| crystal | space group | functional | computed electronic band gap [eV] |
|---|---|---|---|
| CaYAgTe₃ | P2₁/m | HSE06 | 1.16 |
| Ti(IO₃)₂F₂ | P2₁ | r2SCAN+rVV10 | 3.20 |
| Fr₂HgSe | Fm3̄m | HSE06 | 2.26 |
| IrInGa₂ | Cmcm | r2SCAN | 0.00 |